Computed values

[HSE] ordered GaSe0.25S0.75 [P63/mmc]: computed band-gap energy = 2.5 eV
[HSE] ScGeTe3 [R-3]: computed Eg^dir = 1.62 eV, computed band gap including spin-orbit coupling = 0.85 eV
[DFT-LDA] ReNi2Te6 [P-31m]: shear modulus μ = 26 GPa, modulus of elasticity in tension = 68 GPa
[r²SCAN] Ni2B [Cmce], (201) surface, no spin: vacuum work function = 5.0 eV
[r2SCAN+rVV10] CaPb2CdTe2O12 [P-3]: shear modulus μ = 48 GPa, modulus of elasticity in tension = 126 GPa
[r²SCAN] PdHf10C8S4 [P2/m]: crystallographic density Dx = 10.69 g/cm³, energy relative to competing phases = 70 meV per atom, energy of cohesion = 7.29 eV per atom, DOS at the Fermi level = 0.19 per eV per atom
[HSE] SnTl2As2O6 [P-3m1]: computed band-gap energy = 3.4 eV
[r2SCAN+U, at the ground state's structure] CsRb3Lu4O8 [R-3m]: estimated energy of the trivalent cerium 5d state below the bottom of the conduction band = 0.03 eV
[GGA-PBEsol] Ir2MgCa4ICl [I4/mcm]: crystallographic density Dx = 5.44 g/cm³, energy relative to competing phases = 39 meV per atom, DOS at the Fermi level = 0.46 per eV per atom
[r²SCAN] Mg2Ag2SrLi4Na3Te8 [C2/m], neutral vacancy on the Na sublattice (V_{Na}): change in total supercell magnetisation on introducing a vacancy = 0.00 μ_B
[HSE] BeSe [R3m]: computed band-gap energy = 4.0 eV [measured: BeSe (F-43m): band gap = 4.2 eV]
[DD-r2SCANH with spin-orbit coupling] AgBe2AlO4 [R-3m]: Eg^dir − Eg (DD-r2SCANH) = 0.61 eV